When Ta5Mo (space group C2/m) is calculated with OFR2, the computed band gap is 0.00 eV.
We ran DFT-PBEsol on VNb4N5 (space group P-6m2) and found that its lowest zone-center optical phonon frequency (negative if imaginary) is 116.2 cm^-1.